Simulation summary

| compound | case | method | remark | result |
|---|---|---|---|---|
| low quartz (silicon dioxide) | C_Si-H_i complex, charge -1, C1 symmetry, local vibrational mode: the highest of 6, mainly a stretch of C-H | r²SCAN | - | share of the mode's kinetic energy (on the defect's H) 0.90; share of the mode's kinetic energy (on the defect's C) 0.10; angle of the motion from the c axis (for the defect's H) 42 degrees |
| fragmentation SiH3SiH2(a) → SiH3(a) + SiH2(a) on (210)-oriented TiSi with silicon termination (axis convention b < c < a) | - | rev-vdW-DF2 | not checked against measurements | reaction energy (each species adsorbed separately) 0.28 eV |
| interstitial W inside the layer in free-standing monolayer WS2 (2H) under 2% biaxial compression | - | r2SCAN+rVV10 | the same atoms are lower as another defect; not checked against measurements | binding energy of the free neutral atom to the sheet (positive if bound) 1.94 eV |
| loss of one H atom from adsorbed C2H2 to the Mo(321) surface, leaving CHC* and H* | - | r2SCAN+rVV10//rev-vdW-DF2 | not checked against measurements | reaction energy (each species adsorbed separately) -0.37 eV |
| bare RuAl(110) | surface Ru atom (bonded to 6 Al and 4 Ru, and to 2 C and Co of the adsorbate; 0.2 Å above the adsorbate-free surface's top heavy atom) beside intact adsorbed Co(CO)3(NO), coverage 1.00 per nm² | r2SCAN+rVV10 | at best metastable, as a reacted form is lower | shortest bond length Ru-Al 2.57 Å; longest bond length Ru-Al 2.76 Å; shortest bond length Ru-Ru 2.90 Å; longest bond length Ru-Ru 3.12 Å; shortest bond length Ru-C (to the adsorbate) 2.07 Å; longest bond length Ru-C (to the adsorbate) 2.11 Å |
| an interstitial N2 molecule in amorphous InGaZnO4 | at a site beside a void where it rests at charge 0 as an N2 molecule, with N bonded to no metal, and N bonded to no metal, Fermi level at the conduction band minimum, against N2 gas | r²SCAN | a learned potential made the glass; not checked against measurements; without dispersion; one site in one model; includes a lasting rearrangement of the glass | formation energy (charge 0) 1.10 eV |
| amorphous multicomponent oxide with In, Ga and Zn cations in a mole ratio of 1:1:4 | O atom (neighbours Ga at 1.90 Å (which has 5 O), In at 2.10 Å (6 O), Zn at 2.11 Å (4 O), Zn at 2.20 Å (4 O); 2.79 Å from the defect) at an O vacancy (charge 0; the missing O was bonded to 1 Ga and 3 Zn; nearest metals Zn at 1.5 Å, Ga at 1.6 Å, Zn at 2.2 Å, Zn at 2.6 Å and Zn at 2.8 Å) | r²SCAN | not checked against measurements; a learned potential made the glass; includes a lasting rearrangement of the glass; with the core hole its sign may differ | initial-state O 1s binding-energy shift (relative to its element's mean in the defect-free film) 0.06 eV; initial-state O 1s binding-energy shift (relative to the same atom without the defect) 0.44 eV |
| dissociative ionization of gas-phase ZrClI by electron impact to give ZrCl⁺ + I + 2e⁻ | - | ωB97M-V//ωB97X-D3(BJ) | not checked against measurements | thermochemical threshold energy at 0 K 10.33 eV |